Computed values

When Co₂Pt₅Ru₃Si₅ in R3m, #160 is calculated with DFT (r2SCAN), the density of states within about 0.4 eV of the Fermi level is 0.818 states/eV per atom.
We ran DFT (PBEsol) on AgAuSnO₂ in C2/c, #15 (remark: without LO-TO splitting) and found that its highest zone-center phonon is 540 cm-1.
We ran AM05 on Ag₂CuAl₂ in C2/m, #12 and found that its density of states within about 0.2 eV of the Fermi level is 0.241 states/eV per atom.
We ran DFT (r2SCAN) on PdNiGe₂ in P2₁/m, #11 (-1.2% strain applied along the [001] axis) and found that its density of states within about 0.2 eV of the Fermi level is 0.315 states/eV per atom, its energy relative to the unstrained cell is 0.810 meV/atom and its uniaxial stress, positive in tension is -1.515 GPa.
When InSn2Sb3 in Cm is calculated with DFT (PBEsol), the mean distance from the In site to its 4 nearest neighbours is 2.895 Å.
We ran DFT (LDA) on In₄SnTe₄ in Pa-3, #205 and found that its formation energy is -0.26 eV/atom.
When V₃Mn₂ReCo₃Pt₃ in P-1, #2 (biaxially strained by +1.5% in the (100) plane) is calculated with DFT (r2SCAN) (remark: doubtful), the magnetic moment is 0.60 μB/atom.
When Sn₂SiSe₃S in Cc, #9 is calculated with DFT (PBEsol), the electron effective mass is 0.33 m_e.
When Y₂SnC in P6₃/mmc, #194 (-1.2% strain applied along the [11-20] axis) is calculated with hybrid DFT (HSE06), the density of states within about 0.2 eV of the Fermi level is 0.286 states/eV per atom, the energy relative to the unstrained cell is 1.555 meV/atom and the uniaxial stress, positive in tension is -1.754 GPa.
When C₃₈H₂₂ in P2₁/c, #14 (under an applied pressure of 2 GPa) is calculated with HSE06+D3, the theoretical band gap is 1.84 eV.
We ran ωB97X on RbBiSTe in R3m, #160 and found that its theoretical smallest direct gap is 6.385 eV.
We ran PBEsol+DMFT on Zr₆VSb₂ in P-62m, #189 and found that its largest lasting moment of a d shell in the paramagnet is 0.266 μB, its largest instantaneous moment of a d shell is 1.928 μB and its mass enhancement of the quasiparticles is 1.060.
We ran BEEF-vdW on Ti₇In₄ in R-3m, #166 (+0.5% strain applied along the [0001] axis) (remark: doubtful) and found that its magnetic moment is 0.15 μB/atom.
We ran HSE12s on WRh₂ in I4/mmm, #139 and found that its density of states within about 0.2 eV of the Fermi level is 0.515 states/eV per atom, its mean Fermi velocity is 7.383 10⁵ m/s, its shear modulus (Hill average) is 148.3 GPa, its Young's modulus (Hill average) is 382.4 GPa, its elastic constant C11 is 571.5 GPa and its elastic constant C12 is 147.9 GPa.
We ran r2SCAN+rVV10 on ordered MnSe₀.₅Te₀.₅ in P3m1, #156 (remark: not the ground state) and found that its largest spin moment on one atom is 4.585 μB.
When Au₄Ag in I4/m, #87 is calculated with SOGGA, the volume is 16.6 Å³/atom.